Simulation summary

We ran r²SCAN on HfFe (space group Fd-3m) (elements: metals) and found that its lowest E_f (antisite pair) is 1.69 eV. We ran r2SCAN+rVV10 on zircon-type VScO4(100) (space group I41/amd) and found that its IE (semilocal DFT) is 8.24 eV and its EA (semi-local DFT) is 5.23 eV. We ran HSE06 on Ag16Cu7RhP8O32 (space group P1) and found that its calculated energy band gap is 1.27 eV. When Ta2CuO6 (space group Immm) is calculated with r2SCAN+U, the rigidity modulus is 115 GPa and the E is 290 GPa. When the N_{i} defect in Al3Y5Li (space group P63/mcm) is calculated with r²SCAN, the N-induced change in net cell magnetic moment (one atom added) is -1.02 μ_B. We ran DD-r2SCANH with spin-orbit coupling on MgSrTe2 (space group P-3m1) and found that its excess of the smallest direct bandgap over the fundamental bandgap at the DD-r2SCANH level is 1.00 eV. When Al30MnSiO48 (space group P1) is calculated with r²SCAN, the atomic volume is 8.4 Å^3/atom. When Al3ScTe6(20-21) (space group P-31c) is calculated with r2SCAN+rVV10, the surface formation energy is 0.39 J m⁻². When LiKS (space group P4/nmm) is calculated with HSEsol, the atomic volume is 20.9 Å^3/atom. When PbTi2N (space group P-3m1) is calculated with a learned potential, on a structure that the potential relaxed and DFT didn't, the volume of the MLFF-optimized structure without DFT optimization is 16.17 Å^3/atom, the formation energy from a machine-learning potential on its own relaxed structure without DFT relaxation is -0.904 eV/atom and the energy relative to competing phases from a machine-learning potential, on a geometry optimized with the potential but not with DFT is 96 meV/atom. We ran r²SCAN on NbLi2O3(001) (space group Immm) and found that its surface formation energy is 1.01 J m⁻². When TiZn2GeO6 (space group R3) is calculated with r²SCAN, the rigidity modulus is 62 GPa and the E is 168 GPa.